amorphous InGaZnO4 of low density (5.24 g/cm³), O atom (bonded to 3 In and 1 Zn; 4.00 Å from the defect) at interstitial H (charge -1; as a hydroxyl; nearest metals In at 2.6 Å, In at 2.6 Å, Ga at 2.7 Å, Ga at 2.8 Å and In at 2.8 Å) / LAK on r²SCAN geometries (remark: such values missed their lab check; a learned potential made the glass; metals trap two of the electrons, and in HSE06 such forms are almost never as stable as charge +1) / ¹⁷O quadrupolar coupling constant C_Q -2.38 MHz